DFT results

Formula & System & Method & Remark & ¹⁷O C_Q [MHz] & Asymmetry parameter η of the electric field gradient tensor \\
\hline
reduced-density amorphous InGaZnO$_{4}$ (ρ = 5.24 g cm⁻³) & O atom (bonded to 1 In and 2 Ga at 1.84 to 2.30 Å), sample 8, generated by quenching, no defect introduced & r2SCAN & such values missed their lab check; a learned potential made the glass & 5.10 & 0.38 \\